First-principles data

RPBE gives an O vacancy near the interface of amorphous La2O3 on amorphous SiO2 (1.2 Å into the amorphous SiO2 from interface 1, total charge 0, reaction: Si-Si + H2O → Si-OH + H-Si) (remark: one path at one site in one model; not checked against measurements) an energy change from the isolated neutral site and gaseous H₂O to the final state of -0.72 eV.

HISS gives a regular In-O bond near the interface of Al2O3 on cation-terminated In0.5Ga0.5As(001) (0.5 Å into the amorphous Al2O3 from interface 1, the upper cation-terminated (001) face of In0.5Ga0.5As against Al2O3, total charge 0, reaction: In-O + H2O → In-OH + H-O) (remark: one path at one site in one model; the products have a lower arrangement; not checked against measurements) an energy change from the isolated neutral site and gaseous H₂O to the final state of 0.35 eV.